Simulation summary

| Crystal | Case | Method | Remark | Intrinsic switching field from the maximum slope of the energy path, forward [MV/cm] | Intrinsic Ec from the steepest slope of the path (backward) [MV/cm] |
|---|---|---|---|---|---|
| C-doped polar orthorhombic ZrO2 (Pca2₁) with C on 3.12% of cation sites | 0 GPa, one Zr31CO64 quasirandom supercell, spatially uniform +P to −P switching, cross-plane oxygen motion through Pbcm | DFT-PBEsol | the same calculation in r2SCAN+rVV10 missed its lab check; real films switch at far lower fields | 24.1 | 32.1 |
| cation–anion codoped Pca2₁ HfO2 (La on 6.25% of cation sites, F on 3.12% of anion sites) | stress-free, single Hf30La2O62F2 special quasirandom structure, collective polarization reversal through the nonpolar tetragonal intermediate | DFT (LDA) | the same calculation in r2SCAN+rVV10 missed its lab check; the tetragonal structure is distorted; real films switch at far lower fields | 15.2 | 15.4 |
| polar orthorhombic (Pca21) ZrO2 with Mg on 3.12% of the cation sites and compensating vacancies on 1.56% of the O sites | (111) film at +1% biaxial strain, one quasi-random Zr31MgO63 cell, uniform polarization reversal through the tetragonal structure | r2SCAN+rVV10 | this method missed its lab check; real films switch at far lower fields | 8.0 | 6.1 |
| wurtzite Al0.67Sc0.33N alloyed with In at 4.17% of the cation sites | zero external stress, single Al30Sc16In2N48 SQS cell, concerted ferroelectric switching via layered hexagonal geometry | r2SCAN+rVV10 | this method missed its lab check; real films switch at far lower fields | 13.2 | 13.5 |
| Si-doped polar orthorhombic HfO2 (Pca2₁) with Si on 6.25% of cation sites | 0% biaxially strained (111) film, disorder represented by a single Hf30Si2O64 SQS, concerted polarization flip along the tetragonal pathway | DFT-r2SCAN | the same calculation in r2SCAN+rVV10 missed its lab check; the tetragonal structure is distorted; real films switch at far lower fields | 10.0 | 7.3 |
| polar orthorhombic (Pca21) ZrO2 with Y on 6.25% of the cation sites, Ge on 3.12% of the cation sites and compensating vacancies on 1.56% of the O sites | stress-free, one quasi-random Zr29Y2GeO63 cell, uniform polarization reversal with the polar and spacer layers swapping roles | DFT-PBEsol | the same calculation in r2SCAN+rVV10 missed its lab check; real films switch at far lower fields | 8.9 | 5.9 |
| polar orthorhombic (Pca21) ZrO2 with In on 6.25% of the cation sites and Nb on 6.25% of the cation sites | stress-free, one quasi-random Zr28In2Nb2O64 cell, uniform polarization reversal with oxygen crossing the cation planes, through Pbcm | DFT (LDA) | the same calculation in r2SCAN+rVV10 missed its lab check; real films switch at far lower fields | 14.2 | 13.9 |
| w-ZnO with 4.17% In and 2.08% compensating vacancies on the cation sublattice | zero external stress, single Zn45In2O48 SQS cell, concerted ferroelectric switching via layered hexagonal geometry | r2SCAN+rVV10 | this method missed its lab check; real films switch at far lower fields | 14.1 | 14.5 |
| polar orthorhombic ZrO2 whose cation sites are 6.25% La and 3.12% Ce, with 1.56% of the O sites vacant to compensate | stress-free, single Zr29La2CeO63 special quasirandom structure, collective polarization reversal through the nonpolar tetragonal intermediate | DFT-r2SCAN | the same calculation in r2SCAN+rVV10 missed its lab check; real films switch at far lower fields | 7.4 | 3.5 |
| (Li, Ga)-codoped w-ZnO with Li on 8.33% and Ga on 8.33% of cation sites | zero external stress, single Zn40Li4Ga4O48 SQS cell, concerted ferroelectric switching via layered hexagonal geometry | DFT-r2SCAN | the same calculation in r2SCAN+rVV10 missed its lab check; real films switch at far lower fields | 15.4 | 14.3 |
| polar orthorhombic (space group No. 29) HfO2 with Ca on 3.12% of cation sites, compensating V_O on 1.56% and uncompensated V_O on 1.56% of O sites | stress-free, single Hf31CaO62 special quasirandom structure, collective polarization reversal through the nonpolar tetragonal intermediate | DFT-PBEsol | the same calculation in r2SCAN+rVV10 missed its lab check; real films switch at far lower fields | 14.7 | 12.5 |
| (Mg, Si)-codoped w-GaN with Mg on 4.17% and Si on 4.17% of cation sites | zero external stress, single Ga44Mg2Si2N48 SQS cell, concerted ferroelectric switching via layered hexagonal geometry | DFT-r2SCAN | the same calculation in r2SCAN+rVV10 missed its lab check; real films switch at far lower fields | 41.0 | 41.9 |